First-principles data

The point defect C_N in c-boron nitride (charge 0, spin 1/2, about C3v symmetry, nucleus: B with 4 N at 1.56 to 1.58 Å, 4.03 Å from the atom with the most spin, mean of 3 alike) was studied in HSE06 hybrid DFT (remark: in a test radical the isotropic part was over 25% off the all-electron value), where its isotropic ¹¹B hyperfine coupling a equals 3.69 MHz and its axial ¹¹B hyperfine coupling b (A∥ = a + 2b) equals 1.80 MHz.

an isolated slab with 8 metal-atom layers built from bulk ferroelectric Pca21 ZrO₂ in the (110) orientation (polarization along c, fluorine substituted for oxygen 2:1 on both surfaces, 2 O replaced per surface per 37 Å² cell) was studied in r²SCAN+rVV10 (remark: the same calculation in HSE06 missed its lab check; the k-mesh can miss a band edge), where its ionisation energy (from the bulk band edge, mean of both faces) equals 9.49 eV.

Within LAK, FeB-type TiSi [Pnma] (r2SCAN structure, axes b < c < a) is found to have a ballistic conductance per area (across the (111) plane) of 0.239 ×10¹⁵ S/m².

Within r2SCAN meta-GGA, a Ga atom (neighbours O at 1.83, 1.84, 1.84 and 1.92 Å; nearest metal Zn at 3.16 Å; 2.75 Å from the defect) at interstitial H (charge 0; as H on metal; nearest metals Zn at 1.8 Å, Ga at 2.7 Å, Zn at 2.8 Å, Ga at 3.1 Å and Ga at 3.2 Å) in melt-quenched amorphous InGaZnO₄ (quench rate 3 K/ps) (remark: a learned potential made the glass; this method's Ga and In couplings were 30 to 70% too small in two measured radicals; the isotropic part lacks core polarization; this form is never the stable one in HSE06) is found to have an isotropic ⁶⁹Ga hyperfine coupling of -21.1 MHz, a principal ⁶⁹Ga hyperfine value (smallest in size) of -20.4 MHz, a principal ⁶⁹Ga hyperfine value (middle in size) of -21.4 MHz and a principal ⁶⁹Ga hyperfine value (largest in size) of -21.6 MHz.

Within LAK on r²SCAN geometries, a Ga atom (bonded to 4 O; 3.54 Å from the defect) at an O vacancy (charge +2; the missing O was bonded to 3 Ga; nearest metals Ga at 2.3 Å, Ga at 2.3 Å, Ga at 2.6 Å, Ga at 2.8 Å and Ga at 3.5 Å) in amorphous Ga-Zn oxide (Ga:Zn = 5:1) (remark: such values missed their lab check; a learned potential made the glass) is found to have a quadrupole coupling C_Q of ⁷¹Ga of -15.9 MHz.

A vacant P lattice site in zinc-blende aluminum phosphide [F-43m, #216] (defects of charge +3 at 1×10²⁰ cm⁻³, 300 K, single-mode relaxation time approximation, no scattering by free electrons or holes) was studied in HSE06 (partly with r²SCAN force constants) + T-matrix and Boltzmann transport (remark: the same calculation in r2SCAN missed its lab check on dopants that give free carriers; the defect's scattering is probably a little low; a lower structure may have been missed; this charge state may not be the stable one), where its phonon frequency (below which 50% of the heat is carried) equals 2.0 THz and its phonon mean free path (below which 50% of the heat is carried) equals 230 nm.

Within B2GP-PLYP-D3(BJ)//ωB97X-D3(BJ), the gas-phase dissociation Zr(NMe2)(OH) → Zr(OH) + NMe2 (remark: not checked against measurements; a ground state's spin is unsure; spin-contaminated) is found to have a bond dissociation energy at 0 K of 3.82 eV.

the gas-phase TS for protolytic formation of SnCl₃I from SnCl₄ and HI with release of HCl (singlet pathway) was studied in ωB97X-D3(BJ), where its H-Cl distance (forming bond) equals 1.57 Å and its H-Cl Mayer bond order (forming bond) equals 0.43.

Within r2SCAN meta-GGA, h-BN-like AlN with 4.17% Yb substitution on the cation sublattice, layers constrained to be planar (unstressed, disorder represented by a single Al₄₆Yb₂N₄₈ quasirandom cell) (remark: not checked against measurements) is found to have an energy relative to the wurtzite phase of 225.0 meV per formula unit.

Interstitial N in monoclinic HfO2 [P21/c] (charge 0, spin 1/2, about C1 symmetry, nucleus: Hf with 7 O at 2.07 to 2.30 Å and 1 N at 2.21 Å, 2.21 Å from the atom with the most spin) was studied in DD-PBE0 on HSE06 geometries, where its net spin on the atom (in its Voronoi cell) equals -0.007 electrons.

Within r²SCAN+rVV10//rev-vdW-DF2, an adsorption layer of SiCl on the (021) facet of TiSi₂ (C49 phase, silicon termination, cell edges a < c < b) (lateral cell area: 1.36 nm²) (remark: not checked against measurements; the surface itself rearranges) is found to have a mean formation energy per adsorbate (5.2 per nm², against SiH4(g), HCl(g) and H2(g)) of -1.35 eV and a mean formation energy per adsorbate (8.1 per nm², against SiH4(g), HCl(g) and H2(g)) of -1.22 eV.

Within LAK, F on O's site in a stack of monoclinic HfO2(001) between Ti3AlC(001) electrodes (2.7 Å from the electrode's outer plane at interface 1, at a site bonded to 2 Hf + 1 Ti, 7.5×10¹³ per cm²) (remark: one site in one model; the defect moves or rebonds away from this site; not checked against measurements) is found to have a formation energy at the electrode's Fermi level (against F2 molecules and O2 molecules) of 0.65 eV.

Within r2SCAN meta-GGA, N on O's site in α-Ga2O3 [R-3c] (charge -1) is found to have a distance from N to Ga (the 2 nearest Ga) of 1.89 Å, a stretching force constant between N and Ga (the 2 nearest Ga) of 12.1 eV/Å², a distance from N to Ga (the 3rd to 4th nearest Ga) of 1.97 Å and a stretching force constant between N and Ga (the 3rd to 4th nearest Ga) of 7.3 eV/Å².

The point defect Ga_Al in sapphire (alumina) was studied in r2SCAN meta-GGA, where its distance from the Ga atom to its nearest neighbour, O (charge 0) equals 1.89 Å, its displacement of the Ga atom from the lattice site (charge 0) equals 0.05 Å, its distance from the Ga atom to its nearest neighbour, O (charge -2) equals 2.10 Å and its displacement of the Ga atom from the lattice site (charge -2) equals 0.50 Å.

Within r²SCAN + Boltzmann transport with electron-phonon scattering, Zr₂Zn [I4/mmm, #139] (remark: this method missed its lab check on Hall coefficients for a constant mean free path; the lattice has imaginary phonons at 295 K in one or more functionals) is found to have an ordinary weak-field Hall coefficient at 295 K (negative if electron-like) (field along a) of -3.01 ×10⁻¹⁰ m³/C, an ordinary weak-field Hall coefficient at 295 K (negative if electron-like) (field along c) of -3.17 ×10⁻¹⁰ m³/C, an ordinary weak-field Hall coefficient at 295 K (negative if electron-like) (averaged over directions) of -3.06 ×10⁻¹⁰ m³/C and a phonon-limited Hall mobility at 295 K (from the means over directions) of 5.4 cm²/(V s).

a single gas-phase pair of neutral Ca and V atoms (energies in the center-of-mass system, collision at zero impact parameter, lowest state found) was studied in scalar-relativistic MP2 (remark: not checked against measurements; far from CCSD(T), as second order isn't enough), where its distance of closest approach (at 10 eV) equals 1.461 Å.